DFT results

Calculations on InTaO4 (indium tantalate) (C2/m, monoclinic) (uniaxial strain ∥ [010]: +0.75%) with DFT (r2SCAN) yield a maximum first-shell bond length around tantalum of 2.258 Å and a strain averaged over the two transverse directions of -0.238 %.